Relaxed structures from a DFT study of these cases:
- Zr in place of one Ni atom in the top plane of the Ni-terminated δ-Ni2Si(100) surface; axes b < a < c
- Zr in place of one Ni atom 0.7 Å below the Ni-terminated δ-Ni2Si(100) surface; axes b < a < c
- Zr in place of one Ni atom 3.8 Å below the Ni-terminated δ-Ni2Si(100) surface; axes b < a < c
- Zr in place of one Ni atom 4.4 Å below the Ni-terminated δ-Ni2Si(100) surface; axes b < a < c

They can include metastable forms, forms that only their symmetry keeps from distorting, and reference structures, such as a clean host or a free molecule. Many lattices were held, and may come from another functional. Learned potentials proposed many of the starting structures, and made any amorphous part.

A slab (39 Ni, 20 Si and 1 Zr atoms), relaxed in rev-vdW-DF2 with the first 24 atoms held:
60
Lattice="7.9554 0 0 -3.4654 6.5672 0 0 0 25.6" pbc="T T F"
Ni 0.833 1.489 5.5
Ni -0.9 4.773 5.5
Ni 3.056 2.662 6.145
Ni 1.323 5.945 6.145
Si 6.811 0.446 6.372
Si 5.078 3.729 6.372
Si 2.833 0.446 6.732
Si 1.101 3.729 6.732
Ni -0.922 2.662 6.958
Ni -2.655 5.945 6.958
Ni 4.811 1.489 7.603
Ni 3.078 4.773 7.603
Ni 1.412 1.794 8.006
Ni -0.321 5.078 8.006
Ni 7.145 0.622 8.652
Ni 5.412 3.905 8.652
Si 3.39 2.838 8.878
Si 1.657 6.122 8.878
Si -0.588 2.838 9.238
Si -2.321 6.122 9.238
Ni 3.167 0.622 9.464
Ni 1.434 3.905 9.464
Ni 5.39 1.794 10.109
Ni 3.657 5.078 10.109
Ni 0.819 1.483 10.531
Ni -0.918 4.764 10.532
Ni 3.051 2.661 11.137
Ni 1.319 5.945 11.134
Si 6.808 0.445 11.39
Si 5.07 3.726 11.416
Si 2.825 0.441 11.742
Si 1.088 3.725 11.746
Ni -0.924 2.668 12.018
Ni -2.656 5.942 12.027
Ni 4.792 1.48 12.602
Ni 3.053 4.762 12.582
Ni 1.415 1.785 13.02
Ni -0.325 5.088 13.021
Ni 7.136 0.638 13.639
Ni 5.421 3.899 13.701
Si 3.39 2.841 13.91
Si 1.651 6.12 13.94
Si -0.615 2.811 14.316
Si -2.338 6.126 14.328
Ni 3.155 0.616 14.494
Ni 1.408 3.884 14.481
Ni 3.592 5.109 15.002
Ni 5.357 1.73 15.137
Ni 0.875 1.545 15.549
Ni -0.771 4.797 15.54
Ni 3.055 2.592 16.157
Ni 1.34 5.99 16.213
Si 5.068 3.791 16.357
Si 6.84 0.392 16.728
Ni -2.654 5.934 16.698
Si 2.764 0.365 16.815
Ni -0.944 2.673 16.798
Si 1.137 3.737 16.842
Ni 3.139 4.696 17.4
Zr 4.787 1.64 17.905

A slab (39 Ni, 20 Si and 1 Zr atoms), relaxed in rev-vdW-DF2 with the first 24 atoms held:
60
Lattice="7.9554 0 0 -3.4654 6.5672 0 0 0 25.6" pbc="T T F"
Ni 0.833 1.489 5.5
Ni -0.9 4.773 5.5
Ni 3.056 2.662 6.145
Ni 1.323 5.945 6.145
Si 6.811 0.446 6.372
Si 5.078 3.729 6.372
Si 2.833 0.446 6.732
Si 1.101 3.729 6.732
Ni -0.922 2.662 6.958
Ni -2.655 5.945 6.958
Ni 4.811 1.489 7.603
Ni 3.078 4.773 7.603
Ni 1.412 1.794 8.006
Ni -0.321 5.078 8.006
Ni 7.145 0.622 8.652
Ni 5.412 3.905 8.652
Si 3.39 2.838 8.878
Si 1.657 6.122 8.878
Si -0.588 2.838 9.238
Si -2.321 6.122 9.238
Ni 3.167 0.622 9.464
Ni 1.434 3.905 9.464
Ni 5.39 1.794 10.109
Ni 3.657 5.078 10.109
Ni 0.813 1.496 10.534
Ni -0.915 4.748 10.518
Ni 3.051 2.665 11.15
Ni 1.321 5.949 11.132
Si 6.809 0.45 11.394
Si 5.084 3.719 11.415
Si 2.814 0.453 11.716
Si 1.095 3.717 11.766
Ni -2.658 5.942 11.999
Ni -0.911 2.655 12.067
Ni 4.785 1.466 12.619
Ni 3.069 4.786 12.58
Ni -0.337 5.12 12.954
Ni 1.388 1.72 13.051
Ni 7.099 0.602 13.675
Ni 5.438 3.879 13.679
Si 3.401 2.832 13.862
Si 1.601 6.117 13.914
Ni 1.396 3.861 14.339
Si -2.356 6.098 14.286
Si -0.652 2.725 14.421
Ni 3.089 0.622 14.62
Ni 3.623 5.071 15.024
Ni 5.254 1.754 15.168
Ni -0.728 4.781 15.343
Ni 0.885 1.446 15.719
Ni 2.944 2.826 16.057
Ni 1.327 5.863 16.135
Si 6.894 0.416 16.445
Ni -1.106 2.768 16.81
Si 0.958 3.721 16.757
Si 3.248 0.806 16.994
Zr -2.24 5.509 17.09
Ni 3.179 4.833 17.418
Si 4.658 3.008 17.549
Ni 5.311 0.915 17.918

A slab (39 Ni, 20 Si and 1 Zr atoms), relaxed in rev-vdW-DF2 with the first 24 atoms held:
60
Lattice="7.9554 0 0 -3.4654 6.5672 0 0 0 25.6" pbc="T T F"
Ni 0.833 1.489 5.5
Ni -0.9 4.773 5.5
Ni 3.056 2.662 6.145
Ni 1.323 5.945 6.145
Si 6.811 0.446 6.372
Si 5.078 3.729 6.372
Si 2.833 0.446 6.732
Si 1.101 3.729 6.732
Ni -0.922 2.662 6.958
Ni -2.655 5.945 6.958
Ni 4.811 1.489 7.603
Ni 3.078 4.773 7.603
Ni 1.412 1.794 8.006
Ni -0.321 5.078 8.006
Ni 7.145 0.622 8.652
Ni 5.412 3.905 8.652
Si 3.39 2.838 8.878
Si 1.657 6.122 8.878
Si -0.588 2.838 9.238
Si -2.321 6.122 9.238
Ni 3.167 0.622 9.464
Ni 1.434 3.905 9.464
Ni 5.39 1.794 10.109
Ni 3.657 5.078 10.109
Ni 0.824 1.499 10.53
Ni -0.885 4.766 10.531
Ni 3.06 2.669 11.15
Ni 1.329 5.945 11.138
Si 5.097 3.727 11.345
Si 6.811 0.46 11.408
Si 2.838 0.447 11.75
Si 1.104 3.731 11.755
Ni -0.899 2.669 12.045
Ni -2.647 5.957 11.952
Ni 4.809 1.47 12.582
Ni 3.072 4.795 12.59
Ni 1.413 1.79 13.037
Ni -0.31 5.077 13.056
Ni 5.435 3.916 13.571
Ni 7.143 0.654 13.704
Si 3.408 2.856 13.881
Si 1.679 6.13 13.916
Si -2.314 6.12 14.213
Si -0.612 2.881 14.397
Ni 3.15 0.614 14.48
Ni 1.437 3.886 14.471
Ni 5.317 1.885 15.019
Ni 3.777 5.039 15.049
Ni 0.877 1.393 15.604
Ni -1.139 4.856 15.717
Ni 3.03 2.683 16.123
Ni 1.18 5.81 16.1
Si 6.623 0.416 16.334
Si 2.88 0.49 16.793
Ni -0.923 2.601 16.812
Si 1.055 3.639 16.817
Si 4.994 3.649 16.827
Ni 4.843 1.412 17.397
Ni 3.015 4.841 17.358
Zr -2.799 6.141 17.806

A slab (39 Ni, 20 Si and 1 Zr atoms), relaxed in rev-vdW-DF2 with the first 24 atoms held:
60
Lattice="7.9554 0 0 -3.4654 6.5672 0 0 0 25.6" pbc="T T F"
Ni 0.833 1.489 5.5
Ni -0.9 4.773 5.5
Ni 3.056 2.662 6.145
Ni 1.323 5.945 6.145
Si 6.811 0.446 6.372
Si 5.078 3.729 6.372
Si 2.833 0.446 6.732
Si 1.101 3.729 6.732
Ni -0.922 2.662 6.958
Ni -2.655 5.945 6.958
Ni 4.811 1.489 7.603
Ni 3.078 4.773 7.603
Ni 1.412 1.794 8.006
Ni -0.321 5.078 8.006
Ni 7.145 0.622 8.652
Ni 5.412 3.905 8.652
Si 3.39 2.838 8.878
Si 1.657 6.122 8.878
Si -0.588 2.838 9.238
Si -2.321 6.122 9.238
Ni 3.167 0.622 9.464
Ni 1.434 3.905 9.464
Ni 5.39 1.794 10.109
Ni 3.657 5.078 10.109
Ni 0.851 1.499 10.507
Ni -0.875 4.786 10.542
Ni 1.363 5.966 11.14
Ni 3.058 2.662 11.179
Si 6.864 0.474 11.29
Si 5.106 3.744 11.303
Si 2.856 0.424 11.743
Si 1.096 3.759 11.742
Ni -0.923 2.712 12.062
Ni -2.613 5.917 12.062
Ni 4.837 1.5 12.613
Ni 3.103 4.786 12.613
Ni 1.321 1.747 12.946
Ni -0.288 5.095 13.074
Ni 7.159 0.629 13.492
Si 3.126 2.696 13.716
Si 1.725 6.156 13.948
Zr 5.379 3.885 14.058
Si -0.306 2.673 14.459
Si -2.296 6.444 14.455
Ni 3.319 0.629 14.554
Ni 1.528 4.022 14.553
Ni 5.655 1.535 15.175
Ni 3.595 5.441 15.174
Ni -0.643 4.904 15.648
Ni 1.4 1.784 15.7
Ni 3.553 2.921 15.978
Ni 1.446 6.007 16.365
Ni -0.649 2.677 16.771
Ni -2.485 6.156 16.768
Si 3.061 0.662 16.902
Si 1.41 3.79 16.902
Si 6.88 0.478 17.118
Si 5.42 3.906 17.067
Ni 5.005 1.703 17.54
Ni 3.367 4.807 17.54

A slab (39 Ni, 20 Si and 1 Zr atoms), relaxed in rev-vdW-DF2 with the first 24 atoms held:
60
Lattice="7.9554 0 0 -3.4654 6.5672 0 0 0 25.6" pbc="T T F"
Ni 0.833 1.489 5.5
Ni -0.9 4.773 5.5
Ni 3.056 2.662 6.145
Ni 1.323 5.945 6.145
Si 6.811 0.446 6.372
Si 5.078 3.729 6.372
Si 2.833 0.446 6.732
Si 1.101 3.729 6.732
Ni -0.922 2.662 6.958
Ni -2.655 5.945 6.958
Ni 4.811 1.489 7.603
Ni 3.078 4.773 7.603
Ni 1.412 1.794 8.006
Ni -0.321 5.078 8.006
Ni 7.145 0.622 8.652
Ni 5.412 3.905 8.652
Si 3.39 2.838 8.878
Si 1.657 6.122 8.878
Si -0.588 2.838 9.238
Si -2.321 6.122 9.238
Ni 3.167 0.622 9.464
Ni 1.434 3.905 9.464
Ni 5.39 1.794 10.109
Ni 3.657 5.078 10.109
Ni 0.711 1.425 10.613
Ni -0.981 4.73 10.57
Ni 3.097 2.684 11.124
Ni 1.246 5.904 11.109
Si 6.682 0.378 11.551
Si 2.71 0.514 11.636
Si 1.087 3.588 11.635
Si 5.062 3.721 11.557
Ni -0.968 2.61 12.181
Ni -2.723 5.937 12.181
Ni 4.648 1.323 12.77
Ni 2.849 4.732 12.77
Ni 1.467 1.824 13.155
Zr -0.298 5.09 13.299
Ni 7.197 0.648 13.798
Ni 5.36 3.877 13.828
Si 3.345 2.814 14.178
Si 1.854 6.225 14.402
Si -0.675 2.74 14.628
Si -2.449 6.103 14.629
Ni 3.109 0.606 14.844
Ni 1.389 3.865 14.844
Ni 5.294 1.81 15.293
Ni 3.616 4.989 15.293
Ni 0.916 1.532 15.787
Ni -0.96 4.739 15.944
Ni 3.032 2.649 16.434
Ni 1.173 5.866 16.511
Ni -0.978 2.546 17.022
Ni -2.782 5.963 17.022
Si 2.727 0.454 17.144
Si 1.048 3.637 17.144
Si 6.604 0.335 17.207
Si 4.997 3.685 17.162
Ni 4.715 1.464 17.731
Ni 3.004 4.706 17.731
